Relaxed structures from a DFT study of the step NMe2* + H* → HNMe2 (earlier: HNMe2 dissociates at a bond to H) on bare Ir(111)

They can include metastable forms, forms that only their symmetry keeps from distorting, and reference structures, such as a clean host or a free molecule. Many lattices were held, and may come from another functional. Learned potentials proposed many of the starting structures, and made any amorphous part.

A slab (2 C, 7 H, 64 Ir and 1 N atoms), relaxed in r2SCAN+rVV10 with the first 32 atoms held:
74
Lattice="10.8437 0 0 -5.4218 9.3909 0 0 0 20" pbc="T T F"
Ir 0 1.565 4.75
Ir 2.711 1.565 4.75
Ir 5.422 1.565 4.75
Ir 8.133 1.565 4.75
Ir -1.356 3.913 4.75
Ir 1.356 3.913 4.75
Ir 4.066 3.913 4.75
Ir 6.777 3.913 4.75
Ir -2.711 6.261 4.75
Ir 0 6.261 4.75
Ir 2.711 6.261 4.75
Ir 5.422 6.261 4.75
Ir -4.066 8.608 4.75
Ir -1.356 8.608 4.75
Ir 1.356 8.608 4.75
Ir 4.066 8.608 4.75
Ir 1.356 0.783 6.964
Ir 4.066 0.783 6.964
Ir 6.777 0.783 6.964
Ir 9.488 0.783 6.964
Ir 0 3.13 6.964
Ir 2.711 3.13 6.964
Ir 5.422 3.13 6.964
Ir 8.133 3.13 6.964
Ir -1.356 5.478 6.964
Ir 1.356 5.478 6.964
Ir 4.066 5.478 6.964
Ir 6.777 5.478 6.964
Ir -2.711 7.826 6.964
Ir 0 7.826 6.964
Ir 2.711 7.826 6.964
Ir 5.422 7.826 6.964
Ir 0.016 0.005 9.147
Ir -1.345 2.344 9.15
Ir -2.706 4.692 9.148
Ir -4.049 7.044 9.148
Ir 4.069 7.038 9.147
Ir 2.715 9.385 9.149
Ir 2.722 0.005 9.165
Ir 4.067 2.347 9.161
Ir 6.78 2.342 9.152
Ir 1.367 2.374 9.2
Ir 0.01 4.693 9.158
Ir 2.709 4.686 9.162
Ir 5.42 4.689 9.151
Ir -1.327 7.027 9.189
Ir 1.356 7.035 9.159
Ir 0.005 9.387 9.156
Ir -0.012 1.544 11.337
Ir 8.131 1.546 11.338
Ir 5.442 1.553 11.345
Ir -1.415 3.88 11.308
Ir 6.763 3.911 11.332
Ir -2.722 6.264 11.337
Ir 2.77 6.298 11.303
Ir 5.44 6.266 11.333
Ir -4.067 8.605 11.34
Ir -1.343 8.604 11.344
Ir 1.359 8.616 11.337
Ir 4.082 8.615 11.336
Ir 2.72 1.532 11.371
Ir 4.11 3.918 11.366
Ir 1.294 3.942 11.511
Ir -0.003 6.244 11.465
H 2.697 3.14 12.398
N 0.643 5.142 13.152
H 2.513 6.154 13.438
H -1.207 4.112 13.489
C -0.375 4.574 14.048
C 1.674 5.726 14.018
H 1.243 6.538 14.614
H 0.077 3.797 14.675
H 2.092 4.953 14.675
H -0.799 5.367 14.674

A slab (2 C, 7 H, 64 Ir and 1 N atoms), relaxed in rev-vdW-DF2 with the first 32 atoms held:
74
Lattice="10.8437 0 0 -5.4218 9.3909 0 0 0 20" pbc="T T F"
Ir 0 1.565 4.75
Ir 2.711 1.565 4.75
Ir 5.422 1.565 4.75
Ir 8.133 1.565 4.75
Ir -1.356 3.913 4.75
Ir 1.356 3.913 4.75
Ir 4.066 3.913 4.75
Ir 6.777 3.913 4.75
Ir -2.711 6.261 4.75
Ir 0 6.261 4.75
Ir 2.711 6.261 4.75
Ir 5.422 6.261 4.75
Ir -4.066 8.608 4.75
Ir -1.356 8.608 4.75
Ir 1.356 8.608 4.75
Ir 4.066 8.608 4.75
Ir 1.356 0.783 6.964
Ir 4.066 0.783 6.964
Ir 6.777 0.783 6.964
Ir 9.488 0.783 6.964
Ir 0 3.13 6.964
Ir 2.711 3.13 6.964
Ir 5.422 3.13 6.964
Ir 8.133 3.13 6.964
Ir -1.356 5.478 6.964
Ir 1.356 5.478 6.964
Ir 4.066 5.478 6.964
Ir 6.777 5.478 6.964
Ir -2.711 7.826 6.964
Ir 0 7.826 6.964
Ir 2.711 7.826 6.964
Ir 5.422 7.826 6.964
Ir 0.014 0.004 9.163
Ir 2.722 0.005 9.18
Ir -1.346 2.343 9.164
Ir 4.067 2.347 9.176
Ir 6.779 2.343 9.167
Ir 1.365 2.373 9.217
Ir -2.707 4.692 9.162
Ir 0.01 4.694 9.175
Ir 2.708 4.686 9.179
Ir 5.419 4.69 9.167
Ir -4.051 7.044 9.163
Ir -1.328 7.028 9.205
Ir 1.355 7.035 9.175
Ir 4.07 7.04 9.161
Ir 0.004 9.387 9.171
Ir 2.714 9.385 9.165
Ir -1.413 3.882 11.332
Ir 2.766 6.296 11.328
Ir -0.013 1.546 11.367
Ir 2.719 1.534 11.4
Ir 8.13 1.548 11.367
Ir 5.44 1.554 11.374
Ir 4.106 3.919 11.393
Ir 6.763 3.912 11.362
Ir -2.723 6.263 11.366
Ir 5.438 6.266 11.363
Ir -4.067 8.605 11.369
Ir -1.344 8.605 11.374
Ir 1.358 8.616 11.366
Ir 4.08 8.615 11.366
Ir 1.297 3.941 11.542
Ir -0.003 6.247 11.495
H 2.691 3.138 12.459
N 0.639 5.143 13.196
H -1.221 4.106 13.523
H 2.516 6.158 13.486
C -0.386 4.571 14.091
C 1.672 5.727 14.07
H 0.069 3.788 14.725
H 2.09 4.946 14.732
H -0.816 5.37 14.722
H 1.234 6.544 14.672

A slab (2 C, 7 H, 64 Ir and 1 N atoms), relaxed in PBEsol with the first 32 atoms held:
74
Lattice="10.8437 0 0 -5.4218 9.3909 0 0 0 20" pbc="T T F"
Ir 0 1.565 4.75
Ir 2.711 1.565 4.75
Ir 5.422 1.565 4.75
Ir 8.133 1.565 4.75
Ir -1.356 3.913 4.75
Ir 1.356 3.913 4.75
Ir 4.066 3.913 4.75
Ir 6.777 3.913 4.75
Ir -2.711 6.261 4.75
Ir 0 6.261 4.75
Ir 2.711 6.261 4.75
Ir 5.422 6.261 4.75
Ir -4.066 8.608 4.75
Ir -1.356 8.608 4.75
Ir 1.356 8.608 4.75
Ir 4.066 8.608 4.75
Ir 1.356 0.783 6.964
Ir 4.066 0.783 6.964
Ir 6.777 0.783 6.964
Ir 9.488 0.783 6.964
Ir 0 3.13 6.964
Ir 2.711 3.13 6.964
Ir 5.422 3.13 6.964
Ir 8.133 3.13 6.964
Ir -1.356 5.478 6.964
Ir 1.356 5.478 6.964
Ir 4.066 5.478 6.964
Ir 6.777 5.478 6.964
Ir -2.711 7.826 6.964
Ir 0 7.826 6.964
Ir 2.711 7.826 6.964
Ir 5.422 7.826 6.964
Ir 0.014 0.005 9.134
Ir 2.722 0.004 9.148
Ir -1.347 2.344 9.137
Ir 4.067 2.347 9.148
Ir 6.779 2.343 9.139
Ir -2.707 4.692 9.135
Ir 0.009 4.694 9.144
Ir 5.42 4.69 9.137
Ir -4.051 7.044 9.135
Ir 1.355 7.035 9.148
Ir 4.068 7.038 9.135
Ir 0.005 9.387 9.142
Ir 2.714 9.385 9.136
Ir 1.365 2.374 9.183
Ir 2.708 4.686 9.152
Ir -1.328 7.028 9.173
Ir -0.012 1.544 11.312
Ir 2.72 1.533 11.343
Ir 8.131 1.547 11.311
Ir 5.442 1.553 11.318
Ir -1.414 3.882 11.288
Ir 4.11 3.916 11.337
Ir 6.763 3.912 11.307
Ir -2.723 6.265 11.311
Ir 2.772 6.3 11.286
Ir 5.44 6.266 11.307
Ir -4.066 8.606 11.313
Ir -1.344 8.606 11.317
Ir 1.358 8.618 11.311
Ir 4.082 8.616 11.309
Ir -0.001 6.244 11.424
Ir 1.297 3.943 11.467
H 2.693 3.137 12.369
N 0.642 5.139 13.101
H -1.215 4.1 13.415
H 2.521 6.155 13.375
C -0.375 4.569 13.988
C 1.668 5.721 13.966
H 0.076 3.782 14.622
H 2.094 4.945 14.629
H -0.813 5.366 14.62
H 1.238 6.545 14.565
